First-principles data

Ti5MoMn4 (space group P4/mmm) by r²SCAN -> field gradient Vzz (Mo) 3.79 ×10²¹ V/m², field gradient's asymmetry (Mo) 0.00, quadrupole coupling size (Mo) 2.02 MHz, highest NQR line (Mo) 0.605 MHz
VPS4 (space group No. 2) by r2SCAN+rVV10 -> field gradient Vzz (V) -6.04 ×10²¹ V/m², field gradient's asymmetry (V) 0.31, quadrupole coupling size (V) 7.59 MHz, highest NQR line (V) 1.61 MHz, field gradient Vzz (P) -2.16 ×10²¹ V/m², field gradient's asymmetry (P) 0.36
MnIn2F5 (space group Pbcn) by r2SCAN+U -> field gradient Vzz (Mn) -0.42 ×10²¹ V/m², field gradient's asymmetry (Mn) 0.17, quadrupole coupling size (Mn) 3.35 MHz, highest NQR line (Mn) 1.00 MHz, field gradient Vzz (In) -12.4 ×10²¹ V/m², field gradient's asymmetry (In) 0.44
Mg2ZrIn4Sn (space group No. 139) by r²SCAN -> field gradient Vzz (Sn) 2.19 ×10²¹ V/m², field gradient's asymmetry (Sn) 0.00
Na2UO2Cl4 (space group No. 12) by r2SCAN+rVV10 -> field gradient Vzz (O) 0.92 ×10²¹ V/m², field gradient's asymmetry (O) 0.05, quadrupole coupling size (O) 0.567 MHz, highest NQR line (O) 0.170 MHz, field gradient Vzz (Cl) -5.77 ×10²¹ V/m², field gradient's asymmetry (Cl) 0.85
ScAu4 (space group No. 87) by r²SCAN -> field gradient Vzz (Sc) -0.97 ×10²¹ V/m², field gradient's asymmetry (Sc) 0.00, quadrupole coupling size (Sc) 5.14 MHz, highest NQR line (Sc) 1.10 MHz
La2YSnC (space group No. 123) by r²SCAN -> field gradient Vzz (Sn) -6.93 ×10²¹ V/m², field gradient's asymmetry (Sn) 0.00, field gradient Vzz (C) 0.35 ×10²¹ V/m², field gradient's asymmetry (C) 0.00
CuVS3 (space group No. 62) by r²SCAN -> field gradient Vzz (Cu) -4.07 ×10²¹ V/m², field gradient's asymmetry (Cu) 0.74, quadrupole coupling size (Cu) 21.6 MHz, highest NQR line (Cu) 11.8 MHz, field gradient Vzz (V) -4.57 ×10²¹ V/m², field gradient's asymmetry (V) 0.10
Tl2Cr2TeS6 (space group No. 12) by r²SCAN -> field gradient Vzz (Tl) -12.1 ×10²¹ V/m², field gradient's asymmetry (Tl) 0.06, field gradient Vzz (Cr) 0.32 ×10²¹ V/m², field gradient's asymmetry (Cr) 0.13, quadrupole coupling size (Cr) 1.14 MHz, highest NQR line (Cr) 0.574 MHz
CaPd2Sb2 (space group No. 139) by r²SCAN -> field gradient Vzz (Ca) -0.30 ×10²¹ V/m², field gradient's asymmetry (Ca) 0.00, quadrupole coupling size (Ca) 0.296 MHz, highest NQR line (Ca) 0.063 MHz, field gradient Vzz (Pd) 0.93 ×10²¹ V/m², field gradient's asymmetry (Pd) 0.00
Cr4InGeC2 (space group No. 187) by r²SCAN -> field gradient Vzz (In) -22.3 ×10²¹ V/m², field gradient's asymmetry (In) 0.00, quadrupole coupling size (In) 417 MHz, highest NQR line (In) 69.5 MHz, field gradient Vzz (Ge) -18.8 ×10²¹ V/m², field gradient's asymmetry (Ge) 0.00
CoZn3 (space group No. 194) by r²SCAN -> field gradient Vzz (Co) -1.71 ×10²¹ V/m², field gradient's asymmetry (Co) 0.00, quadrupole coupling size (Co) 17.3 MHz, highest NQR line (Co) 3.72 MHz, field gradient Vzz (Zn) 2.47 ×10²¹ V/m², field gradient's asymmetry (Zn) 0.23